- interstitial O near the interface of Al2O3 on cation-terminated In0.5Ga0.5As(001), 0.7 Å into the In0.5Ga0.5As from interface 2, the lower cation-terminated (001) face of In0.5Ga0.5As against Al2O3, bonded to 1 As + 1 In at charge +2, bonded to 1 Al + 1 Ga + 1 In at charge -2, Fermi level at the VBM of In0.5Ga0.5As, against O2 molecules: HISS (remark: one site in one model; includes a wider rearrangement of the stack; the defect moves or rebonds away from this site; not converged with the cell's size; its depth differs with its charge; not checked against measurements) ΔHf (q = -1) -0.24 eV